## SnTbKCl6 [P-31c, #163]
r2SCAN+rVV10 results
energy offset between the first and second valence bands: 0.00 eV

## Pd3Rh2Fe3 [Pmmm, #47]
r²SCAN results
enthalpy of formation: -0.12 eV per atom